Calculations on the gas-phase dissociative ionization e⁻ + TaEtCl4 → TaEtCl3⁺ (rearranged) + Cl + 2 e⁻ with B2GP-PLYP-D3(BJ)//ωB97X-D3(BJ) (remark: not checked against measurements) yield a minimum energy thermochemically required for the reaction at 0 K of 10.53 eV.

Calculations on the reaction O-SiMe3* + SiH2Cl2 → O-SiH2Cl* + SiMe3Cl (inhibitor's displacement; following O-H* + SiMe3(NMe2) → O-SiMe3* + HNMe2; the grafted Si is bonded to one O of the surface) on OH-terminated α-cristobalite SiO2(101), 4.9 single SiOH/nm² (1.63 nm² cell) with ωB97M-V//r2SCAN+rVV10 with a CCSD(T) cluster correction (remark: not checked against measurements; other bonds change too) yield a reaction energy with both reactants and products at infinite separation of -0.02 eV, an energy of the adsorbed products relative to the separated reactants, before desorption of -0.42 eV and a desorption energy of the volatile product of 0.40 eV.